Calculated properties

When adsorbed Si2 on Ru(0001) is calculated with rev-vdW-DF2 (remark: an adsorbate's atoms are at most weakly bonded to each other), the nearest-neighbour Si_ads–Ru_surf distance is 2.39 Å and the Si-Si bond length of the adsorbed species is 2.67 Å.